crystal, case, theory, remark, result
bare W(110), "reaction [C6H13S]* + HfCp(NMe2)3 → NMe2* + [C6H13S]Hf(C5H5)(NMe2)2 (HfCp(NMe2)3 = (cyclopentadienyl)tris(dimethylamido)hafnium) at a full inhibitor layer of hexanethiol (bound by HexSH → C6H13S* + ½ H2; 6.1 per nm²), 1.48 nm² cell, gas at 10 Pa", transition-state theory on rev-vdW-DF2//r2SCAN+rVV10, "not checked against measurements; from a constrained structure, not a true saddle; with estimated vibrations", log10 of the rate constant of the reaction from the adsorbed state in s⁻¹ (250 °C) -132.8
a-HfO2 (6.7 OH/nm²), "reaction Hf(NMe2)4 → HfC8H24N4(H)* (in which the surface's O-H bond parts, with what it took from the surface in brackets; Hf(NMe2)4 = tetrakis(dimethylamido)hafnium) at a full inhibitor layer of FC6H4NH2 (bound by FC6H4NH2 + OH* → C6H5NF* + H2O; 3.3 per nm²), surface cell area 1.19 nm², p = 10 Pa", transition-state theory on ωB97M-V//r2SCAN+rVV10, not checked against measurements; one patch of a glass that a learned potential made; with estimated vibrations, log10 of the rate constant of the reaction from the adsorbed state in s⁻¹ (250 °C) 6.1
"methylated amorphous SiO2 (a model of SiOCH), with 2.8 Si-CH3 and 1.4 OH per nm²", "reaction O-H* + Ru(EtCp)2 → O-Ru(EtCp)* + EtCpH (Ru(EtCp)2 = bis(ethylcyclopentadienyl)ruthenium) at a full inhibitor layer of (3-aminopropyl)triethoxysilane (bound by APTES + H* → SiC7H18NO2* + C2H6O; 0.7 per nm²), 1.45 nm² cell, gas at 10 Pa", transition-state theory on ωB97M-V//r2SCAN+rVV10, not checked against measurements; one patch of a glass that a learned potential made; the slab may have a lower form; with estimated vibrations, log10 of the rate constant of the reaction from the adsorbed state in s⁻¹ (250 °C) -15.0
bare Cu(111), "reaction Hf(OiPr)4 → C12H27HfO4* + H* (by C-H scission; Hf(OiPr)4 = tetraisopropoxohafnium) at a full inhibitor layer of aniline (bound by aniline → C6H6N* + ½ H2; 5.4 per nm²), less one molecule per cell,, 1.48 nm² cell, gas at 10 Pa", transition-state theory on rev-vdW-DF2//r2SCAN+rVV10, not checked against measurements; with estimated vibrations, log10 of the rate constant of the reaction from the adsorbed state in s⁻¹ (250 °C) -4.4; log10 of the reverse rate constant in s⁻¹ (250 °C) 8.8; log10 of the reaction probability per collision (250 °C) -17.7
clean TiN(100), "reaction Mo(CO)6 → MoC6O6* (in which its C bonds to the surface's N), surface cell area 1.16 nm², p = 10 Pa", transition-state theory on rev-vdW-DF2//r2SCAN+rVV10, this method missed its lab check on sticking probabilities; with estimated vibrations, log10 of the rate constant of the reaction from the adsorbed state in s⁻¹ (250 °C) 6.9